r²SCAN gives cesium potassium selenide (Cs2K2Se) (R-3m, No. 166) a net spin moment of 0.0 μ_B/atom.
r²SCAN predicts that the Y-Zn-Bi compound Y5Zn2Bi (I4/mcm, No. 140) (remark: the magnetic order is undecided) has a net spin moment of 0.0 μ_B/atom.
GGA-PBEsol predicts that scandium nitride (Sc8N7) (Fm-3m, No. 225) has a net spin moment of 0.0 μ_B/atom.
HSE06+D3 gives 2H-SnS2 (P-3m1) a net spin moment of 0.0 μ_B/atom.